Computed values

orthorhombic SeO2 in P212121, sheared by +3.6% between the [100] and [001] axes
functional: MGGAC
directionally averaged hole effective mass (harmonic mean): 7.346 mₑ

tetragonal BiAg2LaO2Se2 in P4mm
functional: PBEsol
remark: doubtful
directionally averaged hole effective mass (harmonic mean): 1.032 mₑ

orthorhombic Au2RbPSe4 in I222
functional: r2SCAN+SOC
directionally averaged hole effective mass (harmonic mean): 0.708 mₑ

monoclinic MnMg5S6 in C2/m
functional: PBEsol
directionally averaged hole effective mass (harmonic mean): 0.615 mₑ
maximum local spin moment: 4.174 μ_B

C4H12I4N2 in P-1
functional: r2SCAN+D3(BJ)
directionally averaged hole effective mass (harmonic mean): 1.363 mₑ

monoclinic SnTl2SeTe in P21/m
functional: PBEsol
directionally averaged hole effective mass (harmonic mean): 0.123 mₑ
median optical transition energy E_med: 2.037 eV

tetragonal MgNa2GeS4 in I-42m
functional: r2SCAN
directionally averaged hole effective mass (harmonic mean): 1.052 mₑ

orthorhombic MoV2O8 in Cmm2, ε_biax = +2% in the (010) plane, all other strains zero
functional: PBEsol
directionally averaged hole effective mass (harmonic mean): 2.028 mₑ
strain-induced change in total energy: 6.567 meV/atom
average in-plane normal stress (+ tensile, − compressive): 4.274 GPa

triclinic C26H12S8 in P-1
functional: vdW-DF
remark: doubtful
directionally averaged hole effective mass (harmonic mean): 1.228 mₑ

rhombohedral ordered Sr0.8Ca0.2Te in R-3m
functional: r2SCAN
directionally averaged hole effective mass (harmonic mean): 0.378 mₑ

brannerite-type V2ZnO6, -1.5% biaxial strain parallel to (010)
functional: r2SCAN
directionally averaged hole effective mass (harmonic mean): 1.215 mₑ
strain-induced change in total energy: 2.445 meV/atom
average in-plane normal stress (+ tensile, − compressive): -2.092 GPa

trigonal Sn3Br4I2 in P-3m1, -1% biaxial strain parallel to (0001)
functional: r2SCAN
directionally averaged hole effective mass (harmonic mean): 1.359 mₑ